Computed values

| Formula | Case | Theory | WBO(As–O, ligand phosphoryl) | WBO(As–OH) |
|---|---|---|---|---|
| [As(PO₄)(OH)₂]²⁻ in aqueous solution | trigonal pyramidal, singlet, ligand bound by 1 phosphoryl O; ligand, in any protonation state: phosphate | ωB97M-V/SMD//B3LYP-D4 with no outer waters | 0.76 | 0.81 |